Simulation summary

r²SCAN run on BaCu2GeS4 (P3121) finished: cohesive energy = 4.15 eV per atom
r²SCAN run on Ca2N (R-3m) finished: cohesive energy = 3.88 eV per atom
r²SCAN run on RhGa3 (P42/mnm) finished: cohesive energy = 3.92 eV per atom
r2SCAN+rVV10 run on L10 PtHg finished: cohesive energy = 3.48 eV per atom
r2SCAN+rVV10 run on Ce3Ga3Ge2O10S3 (P-62c) finished: cohesive energy = 5.63 eV per atom
r²SCAN run on brownmillerite Ca2Fe2O5 finished: cohesive energy = 5.49 eV per atom
r²SCAN run on Ce15B8N25 (R-3c) finished: cohesive energy = 6.37 eV per atom
r²SCAN run on alpha-PdSn2 finished: cohesive energy = 3.87 eV per atom
r²SCAN run on PbBi2S4 (Pnma) finished: cohesive energy = 3.24 eV per atom
RPA run on L12 FePd3, based on the r2SCAN crystal structure finished: cohesive energy = 3.98 eV per atom
r²SCAN run on β-Ag2Te finished: cohesive energy = 2.76 eV per atom; vs measured: cohesive energy 2.82 eV per atom (heats of formation)
AFQMC run on zinc-blende ZnS (F-43m), on the r2SCAN structure finished: cohesive energy = 3.21 eV per atom; vs measured: cohesive energy 609 kJ/mol (zinc blende)
r²SCAN run on rock-salt EuTe (Fm-3m) finished: cohesive energy = 4.21 eV per atom
RPA run on δ-YH2 (Fm-3m), on the r2SCAN structure finished: cohesive energy = 3.74 eV per atom
r²SCAN run on Be3Al2Si6O18 beryl finished: cohesive energy = 6.44 eV per atom
r2SCAN+rVV10 run on hexagonal FeGe finished: cohesive energy = 4.50 eV per atom
r²SCAN run on orthorhombic CaBr2 finished: cohesive energy = 3.89 eV per atom; vs measured: cohesive energy 257.3 kcal/mol
r2SCAN+rVV10 run on Li2In2SiS6 (Cc) finished: cohesive energy = 3.93 eV per atom
r²SCAN run on Ag2PdO2 (Immm) finished: cohesive energy = 3.42 eV per atom
r²SCAN run on cubic KMnF3 finished: cohesive energy = 4.34 eV per atom
r²SCAN run on AlTi4N3 MAX phase finished: cohesive energy = 6.22 eV per atom
r2SCAN+rVV10 run on Li2SiO3 (Cmc21) finished: cohesive energy = 5.53 eV per atom
r²SCAN run on LaVO4 (P21/c) finished: cohesive energy = 6.60 eV per atom
RPA run on B1 SrO, based on the r2SCAN crystal structure finished: cohesive energy = 5.03 eV per atom; vs measured: cohesive energy 1002 kJ/mol (atomization energy of the solid, per formula unit)